Calculated properties

Formula & Functional & Remark & Nearest Si neighbor distance at the minimum-energy binding site [Å] & Height above the topmost atom of the clean surface at the most stable adsorption site [Å] & Bader charge at the most stable site [e] & abs(ms) of the adatom from Hirshfeld partitioning, lowest-energy adsorption site [μ_B] \\
\hline
a single Fe adatom on Si(100)-(2×1), with one Cl on each dimer atom & r2SCAN+rVV10 & the adatom is metastable, as it's lower once it enters or rearranges the surface; it lies within the top layers, so is no ordinary adatom & 2.17 & -2.22 & -0.27 & 1.48 \\